Task: estimate the DFT (r2SCAN) result for the neutral V_Pd defect (site 1 of 5) in Pd12TiLa3 (P4/mmm) (calculated in a cell of 32 atoms).
Answer: average nearest-neighbor outward relaxation at the defect site -0.001 Å and maximum host-atom displacement Δr_max 0.038 Å

Q: What does DFT (r2SCAN) give for the neutral Al_Ag defect in Al3Cu4Ag (Pmma) (32 atoms per supercell, pure elements as reference)?
A: The formation energy E_f is -0.44 eV.